Task: estimate the G0W0@ωB97X-D3(BJ)//ωB97X-D3(BJ) result for gaseous SiF3(Me-amd) (name: (N,N'-dimethylacetamidinato)trifluorosilane) (remark: not checked against measurements).
Answer: binding energy of occupied level 27, counted from the highest, with levels of like energy grouped 36.9 eV